Simulation summary

According to HSE06, Te8S in C2 has a formation energy per atom of 0.0 eV atom⁻¹.

At the r²SCAN+rVV10 level, SnGeTeSe in R3m shows a volumetric mass density of 6.01 g/cc, an energy relative to competing phases of 46 meV atom⁻¹ and a cohesive energy (E_coh) of 3.41 eV atom⁻¹.

At the r²SCAN+rVV10 level, the (130) surface of BeCd2ZnAs8 in C222 (remark: may be polar) shows a surface energy σ of 0.7 J m-2.

According to r2SCAN, ordered Hg0.5Cd0.5SiAs2 in I-4 has a bulk modulus of 68 GPa.

At the r2SCAN level, AlSiCN in Pmc21 shows a formation energy per atom of -0.9 eV atom⁻¹.

At the r²SCAN+rVV10 level, ordered GeSe0.5S0.5 in R3m shows a shear modulus of elasticity of 27 GPa and a Young's modulus of 66 GPa.

According to Boltzmann transport at a constant relaxation time (r²SCAN's bands fitted to HSE06's, with spin-orbit coupling), Cu2O in Fd-3m (temperature: 600, bands: hse06, doping: 21) has a p-type Seebeck coefficient S (CRTA, p = 10²¹ cm⁻³, T = 600 K) of 139 μV K⁻¹, a conductivity effective mass m*_c at 600 K for a hole concentration of 10²¹ cm⁻³ of 1.73 m0, a hole complexity factor at 600 K and p = 10²¹ cm⁻³ of 2.0, a p-type power factor maximised over carrier concentration at 600 K for a 10 fs scattering time of 31.3 μW/(cm K²), a best-axis power factor S²σ at optimal hole doping at 600 K for a relaxation time of 10 fs of 31.3 μW/(cm K²) and a peak σS² along the most favourable axis relative to σS² along the least favourable axis at equal p-type doping (600 K) of 1.0.

At the HSE06 level, TeYb in P63/mmc shows a calculated minimum direct band gap of 1.79 eV.

At the r²SCAN+rVV10 level, Bi2FO3 in Pn-3m shows a cell volume per atom of 14 Å³/atom.

At the r2SCAN level, LiSbP2O7 in C2 shows a calculated E_gap of 3.7 eV.

At the r2SCAN level, ScAsO4 in Cmmm shows a volumetric mass density of 4.82 g/cc and a cohesive energy (E_coh) of 5.36 eV atom⁻¹.

At the r²SCAN with independent particles and HSE06's gap, where absorption reaches 1 per μm level, Cl2P4SeSi in P21/c shows an absorption onset (α = 1 μm⁻¹) of 1.50 eV.

At the PBEsol level, Nb11Bi2 in I4/mmm shows a volumetric mass density of 9.46 g/cc, an energy relative to competing phases of 21 meV atom⁻¹ and a DOS(E_F) of 1.00 per eV per atom.

According to r2SCAN, Ca2IrSr3Zr in P4/nmm has a cell volume per atom of 41 Å³/atom.

According to r²SCAN+U, Ni9O10Zn in P-1 has a shear modulus of elasticity of 104 GPa and a Young's modulus of 267 GPa.

According to r²SCAN+U, Sr3WO6 in P1 has a volumetric mass density of 6.29 g/cc and an energy relative to competing phases of -24 meV atom⁻¹.